First-principles data

Crystal & Space group & Case & Theory & Computed band gap [eV] \\
\hline
InSbSeTe2 & R3m & ε_[1-100] = -0.75%, uniaxial & PBEsol+D3 & 0.00 \\
GeSi2C3 & P3m1 & - & PBEsol & 0.83 \\
ordered Ge0.25Si0.75O2 & P3 & - & GLLB-SC & 8.23 \\
HfNbIr2O8 & C2/m & uniaxial ε_[001] = +2%, ε⊥ = 0 & PBE & 0.00 \\